{"compound": "bare θ-TaN(0001), ending in Ta", "system": "surface Ta atom (bonded to 3 N, and to 2 Cl of the adsorbate; level with the adsorbate-free surface's top heavy atom) beside reacted MoO2Cl2 (split into ClMo (on Ta), 2 × O (on Ta) and Cl (on Ta)), coverage 1.12 per nm²", "method": "r2SCAN on r2SCAN+rVV10 geometries", "remark": "the surface is metastable, as it has a lower form; other products may be lower", "Bader charge of Ta (ground state) [e]": 1.04, "Bader charge of Ta (with the core hole, counting its charge) [e]": 0.49}